Computed values

O vacancy with added H and OH near the interface of SiO2 on Si(001) (model 2), Si side of interface 1, d = 0.8 Å | DFT-HSE06 (remark: one site in one model; this method missed its lab check) | isotropic 29Si hyperfine splitting constant of the atom bearing the most spin density, in the +1 charge state -85.1 MHz
amorphous In-Ga-Zn-O (In:Ga:Zn = 1:3:2), Zn atom (bonded to 4 O; 2.67 Å from the defect) at interstitial H (charge +1; as a hydroxyl; nearest metals Ga at 2.4 Å, In at 2.5 Å, In at 2.5 Å, Zn at 2.7 Å and Ga at 2.9 Å) | LAK on r2SCAN geometries (remark: such values missed their lab check; a learned potential made the glass) | ⁶⁷Zn C_Q 20.4 MHz
hexagonal Re [#194], vacancy-assisted Be migration, Re-site substitutional–vacancy pair, vacancy also on the Re site | DFT-r2SCAN | QTAIM charge of Be in the ground-state configuration 1.37 e | Be magnetic moment in the lowest-energy configuration 0 μB | ΔV_rel (ground state) -8.5 Å³ | shortest Be-Re distance in the lowest-energy state 2.67 Å
β-Si3N4, Al-for-Si substitution next to a N vacancy, N site type: 3 × Si at mean 1.73 Å, spin polarization 0 μB at q = +2 and 1 μB at q = +1 | DFT-r2SCAN (remark: one charge is never the lowest (negative U); this method missed its lab check) | (+1/+2) level relative to the valence band maximum 0.67 eV | (+1/+2) level's depth below the conduction band minimum 4.32 eV
an extra Mo atom in borophosphosilicate glass with three B and two P to 14 Si, charge +1, Fermi level at mid-gap, mean over cells' lowest sites | r2SCAN+rVV10 on r2SCAN geometries (remark: not checked against measurements; the glass is a bond-switching model) | formation energy in the Mo-rich limit (bulk Mo reference) 3.25 eV | solution energy relative to a free Mo atom -2.74 eV
Al–Gd co-doped polar o-phase HfO2 (Pca2_1) with Al on 6.25% and Gd on 6.25% of cation sites, compensated by vacancies on 3.12% of O sites, zero stress, single Hf28Al2Gd2O62 SQS, homogeneous polarization switching via Pbcm, O ions crossing the cation planes | HSE06 on r2SCAN+rVV10 geometries (remark: the polar phase is strongly distorted; 4f levels left out) | computed energy gap (at the transition state) 5.01 eV
amorphous SiOCN (hydrogen content 11 at.%, cell composition Si40O40N18C10H14), reaction Si-O + H2S → Si-SH + H-O of one molecule with one Si-O bond, at one 1.61 Å bond picked as typical, with the attacked Si bonded to 2 O, 1 N and 1 C, and the leaving O to 2 Si at an angle of 152° to the bond, with the molecule beside it, before it reacts | r2SCAN+rVV10 (remark: the glass is a bond-switching model) | Bader charge on the attacked Si atom 3.10 e | AIM charge on the departing oxygen atom -1.64 e | Bader charge of the sulfur from the molecule 0.09 e | AIM charge on the hydrogen atom being transferred -0.02 e
LaF3(0001) surface, ligand transfer F* + B(CH3)3 → CH3* + BF(CH3)2, which hands CH3 to a top La atom (originally bonded to 9 F), 1.33 nm² surface cell | rev-vdW-DF2//r2SCAN+rVV10 (remark: r2SCAN+rVV10 missed its lab check on barriers; a higher saddle may lie on the way; a lower path may exist; the barrier may be largely the molecule's release from another site; the saddle covers only a later part of the step) | reaction barrier with respect to the adsorbed reactant 1.93 eV | transition-state energy relative to the separated reactants 1.38 eV | highest overall barrier between any state and a later state, with the desorption step counted 1.94 eV
individual Mg adatom at the Ir(111) B-step with triangular microfacets | r2SCAN+rVV10 | distance to the nearest Ir atom at the step's foot 2.68 Å | qB at the foot of the step 1.50 e | Hirshfeld local magnetic moment magnitude at the bottom of the step 0.00 μB
MFM capacitor at V = 0 (film: Pca21 Hf0.5Zr0.5O2 (001), both electrodes: TaN (111) with Ta termination), 8 cation planes thick, ordered alloy, rock-salt TaN strained to fit the film, abrupt single-domain model, polarization counted from cubic fluorite, with 1/2 O added and 1/2 H added for each outermost cation at its top interface, polarized away from the top interface | RPBE on r2SCAN+rVV10 geometries (remark: the same calculation in HSE06 missed its lab check; an electrode reconstructed; a band edge may be pinned at the Fermi level) | Φn (P pointing away from the interface) 0.21 eV | EC − EF at the interface that the polarisation points towards 1.61 eV | hole barrier height for polarization directed away from the interface 3.97 eV | hole barrier height for polarization directed toward the interface 2.58 eV
α-cristobalite SiO2(101) with 4.9 single silanols per nm², reaction Si-O-H* + Ti(OMe)4 → Si-O-Ti(OMe)3* + MeOH (next cycle's ligand exchange; following O-H* + SiCl4 → O-SiCl3* + HCl and then O-SiCl3* + H2O → O-SiCl2(OH)* + HCl and then O-SiCl2(OH)* + H2O → O-SiCl(OH)2* + HCl and then O-SiCl(OH)2* + H2O → O-Si(OH)3* + HCl; the grafted Si is bonded to one O of the surface), 1.63 nm² cell | r2SCAN+rVV10 | TS bond length of the new H-O bond 1.28 Å | TS bond length of the new Ti-O bond 2.21 Å | saddle-point distance R(O···H) of the bond broken in the reaction 1.14 Å | saddle-point distance R(Ti···O) of the bond broken in the reaction 2.04 Å | lower bound on the magnitude of the TS imaginary frequency 480 1/cm
alpha-Al2O3 [#167], Ir interstitial, charge 0, spin 1/2, about C1 symmetry, nucleus: Al with 5 O at 1.80 to 2.02 Å, 2.4 Å from the atom with the most spin | DFT-HSE06 (remark: this charge is never the stable one; the isotropic part lacks core polarization) | isotropic hyperfine parameter a for ²⁷Al -21.3 MHz | axial part b of the aluminum-27 hyperfine interaction (A∥ = A_iso + 2b) -0.50 MHz
reaction Sc(acac)3* → Sc(CH3C(O)CHC(CH2)O)(acac)2* + H* on Al/Sc-terminated Al3Sc(111) precovered with 15.3 Al per nm², 2.03 nm² cell, acac: acetylacetonate | harmonic transition-state theory on r2SCAN+rVV10//rev-vdW-DF2 (remark: the same calculation in rev-vdW-DF2 missed its lab check on clean surfaces' barriers; the surface itself rearranges; the layer rearranges into a higher form than its reference, and a lower one may exist; may be too fast, as any rise to the separated fragments isn't counted) | log10 of the reactive sticking probability at 300 °C 0.0
adsorbed CH3CH(CH2)CH3 on the Al-terminated (110) surface of Al3Ta at a preadsorbed Al coverage of 17.2 atoms nm⁻², surface cell area 1.4 nm² | r2SCAN+rVV10//rev-vdW-DF2 (remark: the same calculation in rev-vdW-DF2 missed its lab check on clean surfaces; the surface itself rearranges) | formation energy with CH4(g) and H2(g) as reference states 2.82 eV | change in adsorption energy relative to the clean surface (positive = weaker binding) 0.39 eV
gas-phase formation of Al(CH3CH2O)Cl2 and HCl from AlCl3 and CH3CH2OH by protonolysis | r2SCAN-D4//ωB97X-D3(BJ) | ΔHr(T = 298 K) 13.3 kJ/mol
cyclo[CCH(O)CH2CH2CCHCHCH2] adsorbed on Rh(100) | rev-vdW-DF2 | sum of net atomic Bader charges over the adsorbate -0.77 e | work function shift on adsorption at 1 adsorbate per 1.16 nm² -0.99 eV | wavenumber of the stiffest harmonic adsorbate mode 3022 1/cm